First-principles data

formula; space group; method; result
Rb5GeP3; Pnma; r²SCAN+rVV10; "elastic constant (C44) 10.0 GPa; elastic constant (C55) 8.6 GPa; elastic constant (C66) 11.8 GPa"
FeRh5Ga4; P4/mmm; DFT-r2SCAN; "elastic constant (C11) 302 GPa; elastic constant (C12) 167 GPa; elastic constant (C13) 167 GPa; elastic constant (C33) 305 GPa; elastic constant (C44) 91.3 GPa; elastic constant (C66) 96.1 GPa"